Relaxed structures from a DFT study of Ag substituting for Ni at the Σ3 (111)[1-10] symmetric tilt grain boundary in CsCl-type NiAl

They can include metastable forms and reference structures, such as a clean host or a free molecule. Learned potentials proposed many of the starting structures, and made any amorphous part.

A periodic cell (AgAl64Ni63), relaxed in r2SCAN with the first 20 atoms held:
128
Lattice="8.0999 0 0 4.05 7.0148 0 0 0 27.1272" pbc="T T T"
Al 1.012 0.585 0
Al 5.062 0.585 0
Al 3.037 4.092 0
Al 7.087 4.092 0
Ni 5.062 2.923 1.181
Ni 9.112 2.923 1.181
Ni 7.087 6.43 1.181
Ni 11.137 6.43 1.181
Al 3.037 1.754 1.759
Al 7.087 1.754 1.759
Al 5.062 5.261 1.759
Al 9.112 5.261 1.759
Al 3.037 1.754 25.368
Al 7.087 1.754 25.368
Al 5.062 5.261 25.368
Al 9.112 5.261 25.368
Ni 5.062 2.923 25.946
Ni 9.112 2.923 25.946
Ni 7.087 6.43 25.946
Ni 11.137 6.43 25.946
Ni 1.013 0.585 2.574
Ni 5.062 0.585 2.575
Ni 3.038 4.092 2.575
Ni 7.087 4.092 2.575
Al 5.065 2.925 3.516
Al 9.115 2.926 3.515
Al 7.091 6.431 3.515
Al 11.139 6.431 3.515
Ni 3.042 1.757 4.276
Ni 7.091 1.757 4.276
Ni 5.066 5.263 4.276
Ni 9.117 5.264 4.279
Al 1.017 0.587 5.087
Al 5.067 0.588 5.099
Al 3.043 4.094 5.099
Al 7.091 4.094 5.099
Ni 5.069 2.927 5.962
Ni 9.119 2.925 5.958
Ni 7.093 6.435 5.958
Ni 11.145 6.435 5.957
Al 3.046 1.759 6.761
Al 7.09 1.759 6.76
Al 5.068 5.261 6.76
Al 9.118 5.265 6.752
Ni 1.018 0.588 7.529
Ni 5.068 0.583 7.569
Ni 3.039 4.097 7.569
Ni 7.097 4.097 7.569
Al 5.069 2.927 8.423
Al 9.119 2.926 8.427
Al 7.093 6.435 8.427
Al 11.145 6.435 8.426
Ni 3.043 1.757 9.246
Ni 7.096 1.757 9.244
Ni 5.069 5.266 9.244
Ni 9.119 5.265 9.215
Al 1.02 0.589 9.941
Al 5.071 0.578 10.017
Al 3.036 4.103 10.017
Al 7.106 4.103 10.018
Ni 5.073 2.929 10.926
Ni 9.124 2.931 10.969
Ni 7.1 6.436 10.969
Ni 11.147 6.436 10.968
Al 3.129 1.807 11.731
Al 7.018 1.808 11.73
Al 5.074 5.174 11.729
Al 9.123 5.268 11.736
Ni 5.074 0.58 12.381
Ni 3.04 4.105 12.381
Ni 7.109 4.104 12.381
Ag 1.024 0.591 12.455
Al 5.073 2.929 13.573
Al 9.123 3.061 13.617
Al 7.212 6.371 13.617
Al 11.033 6.37 13.617
Ni 5.075 0.592 14.769
Ni 3.051 4.099 14.769
Ni 7.099 4.099 14.769
Ni 1.026 0.593 14.886
Al 3.052 1.762 15.346
Al 7.098 1.762 15.346
Al 5.074 5.266 15.346
Al 9.124 5.268 15.414
Ni 5.074 2.93 16.16
Ni 9.124 2.923 16.188
Ni 7.093 6.44 16.188
Ni 11.154 6.44 16.187
Al 5.071 0.591 17.114
Al 3.047 4.096 17.114
Al 7.095 4.096 17.114
Al 1.02 0.589 17.17
Ni 3.05 1.761 17.881
Ni 7.09 1.761 17.881
Ni 5.07 5.26 17.881
Ni 9.12 5.265 17.897
Al 5.069 2.927 18.699
Al 9.119 2.927 18.709
Al 7.094 6.434 18.709
Al 11.144 6.434 18.709
Ni 1.018 0.588 19.588
Ni 5.068 0.59 19.56
Ni 3.045 4.094 19.56
Ni 7.091 4.094 19.56
Al 3.045 1.758 20.367
Al 7.092 1.758 20.367
Al 5.068 5.263 20.367
Al 9.118 5.265 20.371
Ni 5.069 2.927 21.167
Ni 9.119 2.926 21.172
Ni 7.093 6.435 21.172
Ni 11.145 6.435 21.172
Al 1.017 0.588 22.037
Al 5.067 0.588 22.028
Al 3.043 4.095 22.028
Al 7.092 4.095 22.027
Ni 9.117 5.264 22.847
Ni 3.043 1.757 22.851
Ni 7.09 1.757 22.851
Ni 5.067 5.262 22.851
Al 5.065 2.925 23.611
Al 9.115 2.926 23.612
Al 7.091 6.432 23.612
Al 11.14 6.432 23.612
Ni 1.012 0.585 24.553
Ni 5.062 0.585 24.552
Ni 3.038 4.092 24.552
Ni 7.087 4.092 24.552

A periodic cell (AgAl64Ni63), relaxed in r2SCAN with the first 20 atoms held:
128
Lattice="8.0999 0 0 4.05 7.0148 0 0 0 27.1272" pbc="T T T"
Al 1.012 0.585 0
Al 5.062 0.585 0
Al 3.037 4.092 0
Al 7.087 4.092 0
Ni 5.062 2.923 1.181
Ni 9.112 2.923 1.181
Ni 7.087 6.43 1.181
Ni 11.137 6.43 1.181
Al 3.037 1.754 1.759
Al 7.087 1.754 1.759
Al 5.062 5.261 1.759
Al 9.112 5.261 1.759
Al 3.037 1.754 25.368
Al 7.087 1.754 25.368
Al 5.062 5.261 25.368
Al 9.112 5.261 25.368
Ni 5.062 2.923 25.946
Ni 9.112 2.923 25.946
Ni 7.087 6.43 25.946
Ni 11.137 6.43 25.946
Ni 1.012 0.584 2.578
Ni 5.062 0.583 2.576
Ni 3.036 4.092 2.577
Ni 7.088 4.092 2.577
Al 5.064 2.923 3.514
Al 9.114 2.922 3.52
Al 7.088 6.431 3.519
Al 11.139 6.431 3.519
Ni 3.038 1.753 4.286
Ni 7.091 1.753 4.286
Ni 5.064 5.263 4.286
Ni 9.114 5.261 4.272
Al 1.015 0.584 5.105
Al 5.065 0.583 5.103
Al 3.038 4.092 5.104
Al 7.091 4.093 5.103
Ni 5.066 2.923 5.948
Ni 9.115 2.913 5.968
Ni 7.083 6.435 5.968
Ni 11.149 6.434 5.968
Al 9.115 5.26 6.738
Al 3.04 1.753 6.778
Al 7.09 1.753 6.779
Al 5.065 5.26 6.779
Ni 1.014 0.583 7.577
Ni 5.064 0.576 7.575
Ni 3.033 4.094 7.575
Ni 7.095 4.094 7.574
Al 5.064 2.921 8.363
Al 9.114 2.902 8.44
Al 7.073 6.438 8.44
Al 11.156 6.438 8.44
Ni 9.114 5.26 9.161
Ni 7.093 1.75 9.291
Ni 3.036 1.75 9.29
Ni 5.064 5.263 9.291
Al 5.065 0.489 10.011
Al 2.959 4.138 10.011
Al 7.172 4.138 10.011
Al 1.015 0.583 10.055
Ag 5.068 2.923 10.985
Ni 9.117 2.911 11
Ni 7.082 6.436 11
Ni 11.152 6.436 11
Al 9.117 5.261 11.765
Al 2.98 1.717 11.898
Al 7.156 1.717 11.899
Al 5.067 5.334 11.899
Ni 1.018 0.585 12.431
Ni 5.068 0.558 12.389
Ni 3.02 4.105 12.389
Ni 7.114 4.105 12.389
Al 9.116 2.948 13.596
Al 7.113 6.416 13.596
Al 11.118 6.416 13.596
Al 5.065 2.921 13.678
Ni 1.017 0.584 14.769
Ni 5.067 0.589 14.764
Ni 3.046 4.089 14.765
Ni 7.088 4.089 14.765
Al 9.116 5.26 15.346
Al 3.038 1.751 15.354
Al 7.095 1.751 15.353
Al 5.067 5.265 15.353
Ni 5.066 2.922 16.191
Ni 9.116 2.924 16.166
Ni 7.092 6.428 16.166
Ni 11.139 6.428 16.166
Al 1.013 0.582 17.109
Al 5.064 0.58 17.108
Al 3.036 4.091 17.109
Al 7.091 4.091 17.108
Ni 3.038 1.751 17.875
Ni 7.086 1.751 17.875
Ni 5.062 5.256 17.875
Ni 9.112 5.258 17.875
Al 5.062 2.92 18.701
Al 9.112 2.92 18.695
Al 7.087 6.428 18.695
Al 11.137 6.428 18.695
Ni 1.012 0.581 19.553
Ni 5.062 0.58 19.556
Ni 3.035 4.09 19.557
Ni 7.088 4.09 19.557
Al 3.038 1.751 20.36
Al 7.088 1.751 20.36
Al 5.062 5.259 20.36
Al 9.113 5.259 20.36
Ni 5.064 2.921 21.165
Ni 9.114 2.922 21.163
Ni 7.088 6.429 21.163
Ni 11.138 6.429 21.163
Al 1.013 0.584 22.022
Al 5.063 0.583 22.024
Al 3.038 4.091 22.024
Al 7.088 4.091 22.024
Ni 3.038 1.753 22.845
Ni 7.088 1.753 22.845
Ni 5.064 5.261 22.845
Ni 9.114 5.26 22.846
Al 5.063 2.922 23.609
Al 9.113 2.922 23.609
Al 7.088 6.43 23.609
Al 11.138 6.43 23.609
Ni 1.012 0.584 24.549
Ni 5.061 0.584 24.549
Ni 3.036 4.091 24.549
Ni 7.087 4.091 24.549

A slab (AgAl64Ni63), relaxed in r2SCAN with the first 20 atoms held:
128
Lattice="8.0999 0 0 4.05 7.0148 0 0 0 38.69" pbc="T T F"
Al 3.035 1.76 18.097
Al 7.085 1.76 18.097
Al 5.06 5.267 18.097
Al 9.11 5.267 18.097
Ni 5.06 2.929 18.69
Ni 9.11 2.929 18.69
Ni 7.085 6.436 18.69
Ni 11.135 6.436 18.69
Al 1.01 0.59 19.867
Al 5.06 0.59 19.867
Al 3.035 4.098 19.867
Al 7.085 4.098 19.867
Ni 5.06 2.929 21.057
Ni 9.11 2.929 21.057
Ni 7.085 6.436 21.057
Ni 11.135 6.436 21.057
Al 3.035 1.76 21.625
Al 7.085 1.76 21.625
Al 5.06 5.267 21.625
Al 9.11 5.267 21.625
Al 5.053 2.922 6.524
Al 9.103 2.922 6.524
Al 7.078 6.429 6.524
Al 11.128 6.429 6.523
Ni 1.003 0.58 7.367
Ni 5.053 0.58 7.367
Ni 3.028 4.088 7.367
Ni 7.078 4.088 7.367
Al 3.028 1.75 8.04
Al 7.078 1.75 8.041
Al 5.053 5.258 8.04
Al 9.103 5.258 8.04
Ni 5.054 2.919 8.956
Ni 9.104 2.919 8.956
Ni 7.078 6.426 8.956
Ni 11.128 6.426 8.956
Al 1.004 0.582 9.782
Al 5.054 0.582 9.782
Al 3.029 4.09 9.781
Al 7.079 4.09 9.782
Ni 3.03 1.753 10.591
Ni 7.08 1.753 10.592
Ni 5.055 5.26 10.592
Ni 9.105 5.26 10.591
Al 5.055 2.921 11.422
Al 9.105 2.921 11.422
Al 7.08 6.429 11.422
Al 11.13 6.429 11.422
Ni 1.005 0.586 12.27
Ni 5.056 0.586 12.27
Ni 3.031 4.094 12.27
Ni 7.081 4.094 12.27
Al 3.031 1.754 13.083
Al 7.081 1.754 13.083
Al 5.056 5.262 13.083
Al 9.106 5.262 13.083
Ni 5.055 2.923 13.886
Ni 9.105 2.922 13.886
Ni 7.08 6.43 13.886
Ni 11.13 6.43 13.886
Al 1.006 0.586 14.75
Al 5.056 0.586 14.75
Al 3.032 4.094 14.75
Al 7.082 4.094 14.75
Ni 3.032 1.756 15.567
Ni 7.082 1.755 15.568
Ni 5.057 5.263 15.568
Ni 9.107 5.263 15.568
Al 5.058 2.925 16.342
Al 9.108 2.926 16.342
Al 7.083 6.433 16.342
Al 11.133 6.433 16.342
Ni 1.01 0.59 17.281
Ni 5.06 0.59 17.282
Ni 3.035 4.097 17.282
Ni 7.085 4.098 17.281
Ni 1.01 0.59 22.46
Ni 5.06 0.59 22.46
Ni 3.035 4.097 22.46
Ni 7.085 4.097 22.46
Al 5.06 2.926 23.4
Al 9.11 2.926 23.396
Al 7.085 6.433 23.396
Al 11.135 6.433 23.396
Ni 3.034 1.755 24.156
Ni 7.087 1.755 24.157
Ni 5.06 5.265 24.156
Ni 9.11 5.263 24.154
Al 1.01 0.586 24.989
Al 5.06 0.588 24.989
Al 3.037 4.092 24.989
Al 7.083 4.092 24.989
Ni 9.111 2.921 25.841
Ni 7.082 6.433 25.842
Ni 11.138 6.433 25.841
Ni 5.061 2.924 25.855
Al 9.11 5.261 26.638
Al 3.036 1.754 26.659
Al 7.085 1.754 26.659
Al 5.06 5.261 26.659
Ni 1.011 0.584 27.459
Ni 5.061 0.579 27.464
Ni 3.031 4.094 27.464
Ni 7.09 4.094 27.465
Al 5.061 2.923 28.329
Al 9.111 2.916 28.33
Al 7.08 6.434 28.33
Al 11.142 6.434 28.33
Ni 9.111 5.26 29.091
Ni 3.022 1.746 29.16
Ni 7.1 1.745 29.159
Ni 5.061 5.276 29.16
Al 1.011 0.584 29.94
Al 5.061 0.572 29.905
Al 3.025 4.098 29.906
Al 7.096 4.098 29.906
Ni 5.06 2.922 30.819
Ni 9.111 2.911 30.863
Ni 7.077 6.434 30.863
Ni 11.146 6.434 30.863
Al 3.098 1.789 31.641
Al 7.021 1.789 31.641
Al 5.062 5.188 31.641
Al 9.112 5.26 31.644
Ni 5.059 0.565 32.18
Ni 3.023 4.1 32.18
Ni 7.102 4.099 32.181
Ag 1.009 0.585 32.592

A slab (AgAl64Ni63), relaxed in r2SCAN with the first 20 atoms held:
128
Lattice="8.0999 0 0 4.05 7.0148 0 0 0 38.69" pbc="T T F"
Al 3.035 1.76 18.097
Al 7.085 1.76 18.097
Al 5.06 5.267 18.097
Al 9.11 5.267 18.097
Ni 5.06 2.929 18.69
Ni 9.11 2.929 18.69
Ni 7.085 6.436 18.69
Ni 11.135 6.436 18.69
Al 1.01 0.59 19.867
Al 5.06 0.59 19.867
Al 3.035 4.098 19.867
Al 7.085 4.098 19.867
Ni 5.06 2.929 21.057
Ni 9.11 2.929 21.057
Ni 7.085 6.436 21.057
Ni 11.135 6.436 21.057
Al 3.035 1.76 21.625
Al 7.085 1.76 21.625
Al 5.06 5.267 21.625
Al 9.11 5.267 21.625
Ag 1.008 0.59 4.984
Al 5.059 2.926 6.529
Al 9.109 2.986 6.476
Al 7.135 6.404 6.477
Al 11.082 6.404 6.476
Ni 1.009 0.584 7.439
Ni 5.059 0.587 7.353
Ni 3.036 4.091 7.353
Ni 7.082 4.091 7.353
Al 3.045 1.761 8.067
Al 7.073 1.76 8.067
Al 5.059 5.249 8.066
Al 9.109 5.262 8.076
Ni 9.109 2.914 8.916
Ni 7.076 6.435 8.916
Ni 11.142 6.435 8.916
Ni 5.059 2.923 8.967
Al 1.009 0.586 9.809
Al 5.059 0.579 9.775
Al 3.028 4.096 9.776
Al 7.09 4.096 9.776
Ni 3.04 1.759 10.602
Ni 7.078 1.759 10.602
Ni 5.059 5.256 10.601
Ni 9.109 5.263 10.611
Al 5.059 2.925 11.427
Al 9.109 2.924 11.411
Al 7.084 6.432 11.411
Al 11.135 6.432 11.411
Ni 1.009 0.589 12.278
Ni 5.059 0.589 12.265
Ni 3.034 4.097 12.266
Ni 7.085 4.097 12.266
Al 3.034 1.758 13.087
Al 7.084 1.758 13.087
Al 5.059 5.265 13.086
Al 9.109 5.265 13.087
Ni 5.059 2.926 13.887
Ni 9.109 2.927 13.882
Ni 7.085 6.433 13.882
Ni 11.134 6.433 13.882
Al 5.059 0.588 14.749
Al 3.034 4.096 14.749
Al 7.085 4.096 14.749
Al 1.01 0.589 14.752
Ni 3.035 1.758 15.572
Ni 7.084 1.758 15.572
Ni 5.059 5.264 15.573
Ni 9.11 5.265 15.571
Al 5.06 2.927 16.342
Al 9.11 2.927 16.34
Al 7.085 6.435 16.34
Al 11.135 6.435 16.34
Ni 1.01 0.59 17.279
Ni 5.06 0.59 17.281
Ni 3.034 4.098 17.28
Ni 7.085 4.098 17.28
Ni 1.01 0.59 22.463
Ni 5.06 0.591 22.462
Ni 3.036 4.097 22.462
Ni 7.084 4.097 22.462
Al 5.06 2.927 23.401
Al 9.11 2.926 23.395
Al 7.085 6.434 23.395
Al 11.135 6.434 23.395
Ni 3.031 1.754 24.16
Ni 7.089 1.754 24.16
Ni 5.06 5.269 24.159
Ni 9.11 5.263 24.154
Al 1.01 0.587 25.001
Al 5.06 0.591 24.988
Al 3.038 4.093 24.988
Al 7.082 4.093 24.988
Ni 9.11 2.922 25.836
Ni 7.082 6.435 25.836
Ni 11.138 6.435 25.836
Ni 5.06 2.926 25.86
Al 9.11 5.263 26.639
Al 3.033 1.754 26.66
Al 7.087 1.754 26.66
Al 5.06 5.265 26.66
Ni 1.01 0.586 27.496
Ni 5.06 0.58 27.459
Ni 3.03 4.096 27.46
Ni 7.09 4.096 27.46
Al 5.06 2.925 28.337
Al 9.11 2.917 28.319
Al 7.079 6.436 28.319
Al 11.142 6.436 28.319
Ni 9.11 5.262 29.102
Ni 3.009 1.74 29.158
Ni 7.111 1.74 29.158
Ni 5.06 5.292 29.158
Al 5.06 0.585 29.896
Al 3.034 4.094 29.896
Al 7.086 4.094 29.896
Al 1.01 0.586 30.057
Ni 5.06 2.923 30.839
Ni 9.11 2.939 30.81
Ni 7.099 6.423 30.809
Ni 11.122 6.423 30.809
Al 3.007 1.738 31.659
Al 7.113 1.738 31.66
Al 5.06 5.294 31.659
Al 9.11 5.261 31.675
Ni 5.06 0.6 32.154
Ni 3.048 4.085 32.155
Ni 7.072 4.085 32.155

A slab (AgAl64Ni63), relaxed in r2SCAN with the first 20 atoms held:
128
Lattice="8.0999 0 0 4.05 7.0148 0 0 0 38.69" pbc="T T F"
Al 3.035 1.76 18.097
Al 7.085 1.76 18.097
Al 5.06 5.267 18.097
Al 9.11 5.267 18.097
Ni 5.06 2.929 18.69
Ni 9.11 2.929 18.69
Ni 7.085 6.436 18.69
Ni 11.135 6.436 18.69
Al 1.01 0.59 19.867
Al 5.06 0.59 19.867
Al 3.035 4.098 19.867
Al 7.085 4.098 19.867
Ni 5.06 2.929 21.057
Ni 9.11 2.929 21.057
Ni 7.085 6.436 21.057
Ni 11.135 6.436 21.057
Al 3.035 1.76 21.625
Al 7.085 1.76 21.625
Al 5.06 5.267 21.625
Al 9.11 5.267 21.625
Al 5.061 3.235 6.443
Al 6.819 6.276 6.443
Al 11.402 6.276 6.443
Al 9.111 2.926 6.543
Ag 5.06 0.586 6.672
Ni 1.011 0.6 7.386
Ni 3.021 4.083 7.387
Ni 7.1 4.083 7.387
Al 3.045 1.747 8.039
Al 7.075 1.747 8.039
Al 9.111 5.275 8.037
Al 5.061 5.262 8.222
Ni 5.061 2.917 8.943
Ni 9.111 2.922 8.95
Ni 7.09 6.432 8.944
Ni 11.131 6.432 8.944
Al 5.061 0.585 9.74
Al 1.01 0.58 9.794
Al 3.04 4.095 9.795
Al 7.081 4.095 9.795
Ni 3.05 1.745 10.565
Ni 7.071 1.745 10.565
Ni 9.11 5.28 10.564
Ni 5.061 5.263 10.691
Al 5.06 2.911 11.419
Al 9.11 2.924 11.411
Al 7.097 6.438 11.42
Al 11.124 6.438 11.42
Ni 1.01 0.583 12.266
Ni 5.06 0.589 12.279
Ni 3.041 4.099 12.267
Ni 7.08 4.099 12.267
Al 3.035 1.757 13.076
Al 7.086 1.757 13.076
Al 5.06 5.264 13.119
Al 9.11 5.264 13.076
Ni 5.06 2.918 13.89
Ni 9.11 2.926 13.866
Ni 7.091 6.436 13.891
Ni 11.13 6.436 13.891
Al 1.01 0.593 14.749
Al 3.032 4.094 14.749
Al 7.089 4.094 14.749
Al 5.06 0.588 14.752
Ni 3.037 1.756 15.57
Ni 7.083 1.756 15.57
Ni 5.06 5.265 15.577
Ni 9.11 5.267 15.571
Al 5.06 2.927 16.342
Al 9.11 2.927 16.336
Al 7.085 6.435 16.343
Al 11.135 6.435 16.343
Ni 1.01 0.591 17.28
Ni 5.06 0.59 17.281
Ni 3.034 4.097 17.279
Ni 7.086 4.097 17.279
Ni 1.01 0.59 22.462
Ni 5.06 0.59 22.462
Ni 3.035 4.097 22.462
Ni 7.085 4.097 22.462
Al 5.06 2.926 23.397
Al 9.11 2.926 23.397
Al 7.085 6.434 23.397
Al 11.135 6.434 23.397
Ni 3.035 1.756 24.157
Ni 7.085 1.756 24.157
Ni 5.06 5.264 24.157
Ni 9.11 5.264 24.157
Al 1.01 0.587 24.991
Al 5.06 0.587 24.991
Al 3.035 4.094 24.991
Al 7.085 4.094 24.991
Ni 5.06 2.926 25.845
Ni 9.11 2.926 25.845
Ni 7.085 6.433 25.845
Ni 11.135 6.433 25.845
Al 3.035 1.755 26.654
Al 7.085 1.755 26.654
Al 5.06 5.263 26.654
Al 9.11 5.263 26.654
Ni 1.01 0.586 27.467
Ni 5.06 0.586 27.467
Ni 3.035 4.093 27.467
Ni 7.085 4.093 27.467
Al 5.06 2.925 28.331
Al 9.11 2.925 28.331
Al 7.085 6.432 28.331
Al 11.135 6.432 28.331
Ni 3.035 1.755 29.136
Ni 7.085 1.755 29.136
Ni 5.06 5.262 29.136
Ni 9.11 5.262 29.136
Al 1.01 0.586 29.916
Al 5.06 0.586 29.916
Al 3.035 4.093 29.916
Al 7.085 4.093 29.916
Ni 5.06 2.923 30.858
Ni 9.11 2.923 30.858
Ni 7.085 6.431 30.858
Ni 11.135 6.431 30.858
Al 3.035 1.754 31.673
Al 7.085 1.754 31.673
Al 5.06 5.262 31.673
Al 9.11 5.262 31.673
Ni 1.01 0.585 32.183
Ni 5.06 0.585 32.183
Ni 3.035 4.093 32.183
Ni 7.085 4.093 32.183
